Within r²SCAN, a freestanding nanowire (growth direction [100], diameter 0.58 nm) of PtAl2 intermetallic (space group Fm-3m, #225) (9 atoms/cell, cell formula Al6Pt3) (remark: this method missed its lab check on elements' work functions; counted from a Fermi level inside its gap) is found to have a work function of 4.28 eV.
Within RPBE on rescaled r2SCAN geometries, an isolated 1.8 nm thick (100) slab of hafnium nitride HfN (space group Fm-3m, #225) (thickness of 8 atomic planes) (remark: this method missed its lab check on elements' work functions) is found to have a work function of 2.09 eV.
OH overlayer on RuAl(110) with both Al and Ru exposed (surface cell area 1.01 nm²) was studied in rev-vdW-DF2, where its work function (1.0 per nm²) equals 4.50 eV, its mean Bader charge per adsorbate (1.0 per nm²) equals -0.85 e, its work function (3.9 per nm²) equals 3.40 eV, its mean Bader charge per adsorbate (3.9 per nm²) equals -0.86 e, its work function (5.9 per nm²) equals 2.79 eV and its mean Bader charge per adsorbate (5.9 per nm²) equals -0.87 e.
An isolated 1.21 nm thick (110) slab of Rh (space group Fm-3m, #225) (thickness: 9 atomic layers, adsorbate: N (ordered, top side only), coverage: 9.8 atoms/nm²) was studied in PBEsol on rescaled r2SCAN geometries (remark: this method missed its lab check on elements' work functions), where its work function (mean of the top and bottom faces) equals 4.99 eV.
Within PBEsol on rescaled r2SCAN geometries, an isolated 3.94 nm thick (0001) slab of Ti (space group P6_3/mmc, #194) (thickness of 17 atomic planes) (remark: this method missed its lab check on elements' work functions) is found to have a work function of 4.52 eV.
Ir(111) slab, initially bare, with O surface coverage of 1.3 atoms per square nanometre (0.76 nm² surface cell) was studied in rev-vdW-DF2//r2SCAN+rVV10 (remark: r2SCAN+rVV10 missed its lab check on level shifts), where its work function equals 5.84 eV and its change in work function from the unmodified surface equals 0.07 eV.
An isolated 0.44 nm thick (100) slab of osmium silicide OsSi (space group Pm-3m, #221) (3-layer slab, Si-terminated on both sides) was studied in RPBE on rescaled r2SCAN geometries (remark: this method missed its lab check on elements' work functions), where its work function equals 5.08 eV.
an adlayer of vtms on Al/Cu-terminated θ-CuAl2(101) (1.41 nm² cell, vtms: vinyltrimethylsilane, SiC5H12) was studied in rev-vdW-DF2 (remark: the surface itself rearranges; a forced packing, past saturation), where its work function (4.3 per nm²) equals 4.06 eV and its mean Bader charge per adsorbate (4.3 per nm²) equals -1.10 e.
the ZrN(100) surface carrying 4.8 adsorbed chlorine atoms per nm², with no adsorbates beforehand (0.84 nm² surface cell) was studied in RPBE//r2SCAN+rVV10, where its work function equals 5.45 eV and its change in work function from the unmodified surface equals 3.32 eV.
A freestanding nanowire (growth direction [100], diameter 2.44 nm) of IrAl intermetallic (space group Pm-3m, #221) (104 atoms/cell, cell formula Al52Ir52) was studied in RPBE on rescaled r2SCAN geometries (remark: this method missed its lab check on elements' work functions), where its work function equals 4.18 eV.
A freestanding nanowire (growth direction [110], diameter 0.93 nm) of TiAl intermetallic (space group P4/mmm, #123) (4-atom-cell indexing, 12-atom axial period of stoichiometry Al6Ti6) was studied in PBEsol on rescaled r2SCAN geometries (remark: this method missed its lab check on elements' work functions), where its work function equals 4.22 eV.
A freestanding nanowire (growth direction [001], diameter 0.49 nm) of Cu3Al intermetallic (space group Pmmn, #59) (with a the shorter of a and b, 7 atoms per period, composition Al2Cu5) was studied in RPBE on rescaled r2SCAN geometries (remark: this method missed its lab check on elements' work functions; partly reconstructed from the ideal cut; run without spin, though it may be magnetic), where its work function equals 4.06 eV.
Within RPBE on rescaled r2SCAN geometries, a free-standing 1.19 nm thick (101) film of MoSi2 (space group I4/mmm) (12 atomic layers, both faces Si-terminated and cut 0.99 Å above the next Mo layer, with 7.4 H atoms/nm² adsorbed in an ordered layer on the top face) (remark: this method missed its lab check on elements' work functions) is found to have a work function (mean of the top and bottom faces) of 4.57 eV.
Within PBEsol on rescaled r2SCAN geometries, an isolated 1.34 nm thick (0001) slab of Re (space group P6_3/mmc, #194) (thickness of 6 atomic planes) (remark: this method missed its lab check on elements' work functions) is found to have a work function of 5.03 eV.
C/Ni2Al3(10-11) adlayer system with atomic C on the Al termination (surface cell area 1.21 nm²) was studied in rev-vdW-DF2 (remark: the surface itself rearranges; lies above a mixture of thinner and denser layers in rev-vdW-DF2), where its work function (5.8 per nm²) equals 4.51 eV, its mean Bader charge per adsorbate (5.8 per nm²) equals -2.66 e and its work function (8.3 per nm²) equals 4.47 eV.
Within r2SCAN+rVV10, initially bare NbN(100), after adsorbing 2.6 H per nm² (0.78 nm² cell) is found to have a work function of 4.27 eV and a change in work function from the unmodified surface of 1.09 eV.